[r²SCAN+rVV10] K3TaPo2Se2 in Fmm2: effective mass of electrons = 1.10 m_e
[r²SCAN] DyHfF7 in P21 (remark: 4f levels left out): theoretical E_gap = 7.62 eV
[r²SCAN] Y3CoIn in P-1: C45 = -0.4 GPa, C46 = 0.3 GPa, C56 = -2.5 GPa
[r²SCAN] Cu2Ti3O8 in C2/m: Vzz at the Cu nucleus = -18.0 ×10²¹ V/m², (Vxx − Vyy)/Vzz at the Cu site = 0.10, Cu quadrupolar coupling constant CQ (absolute value) = 96.0 MHz, highest zero-field quadrupole resonance frequency of the Cu nuclei = 48.1 MHz
[r²SCAN] ScZr2NiCu2Al3 in Amm2: average Bader volume of Sc = 11.2 Å³, average Bader volume of Zr = 15.2 Å³, average Bader volume of Ni = 24.7 Å³, average Bader volume of Cu = 22.9 Å³, average Bader volume of Al = 11.5 Å³
[r²SCAN] CaPt2Ge in Cmcm: absorption cross section per particle volume (C_abs/V) for a small sphere immersed in water, 400 to 700 nm = 18 μm²/μm³, absorption cross section per particle volume (C_abs/V) for a small sphere immersed in water, 700 to 1350 nm = 5.8 μm²/μm³
[r²SCAN] Rb4AgAuSb2 in C2/m: r2SCAN gap without SOC = 1.44 eV
[r²SCAN] Mn2Pd8Si in Immm: average volume per atom = 15.1 Å3/atom